Calculated properties

formula, symmetry, system, functional, remark, result
molybdenite (MoS2), P63/mmc, "(H_i–V_Mo) defect complex, 2H polytype, at the measured lattice, charge -3, Cs symmetry", RPBE, the structure may be metastable in r2SCAN, length of the defect's H-S bond 1.363 Å
the gas-phase abstraction Pt(MeCp)(CH3)3 + CF3 → Pt(MeCp)(CH2)(CH3)2 + CHF3, -, -, ωB97X-D3(BJ), -, first reactant's reacting C–H bond length 1.10 Å; MBO of the reacting C–H bond in reactant 1 0.96; Hirshfeld stockholder charge of the first reactant's platinum atom 0.49 e; Hirshfeld charge of the reaction-site C atom in the first reactant -0.22 e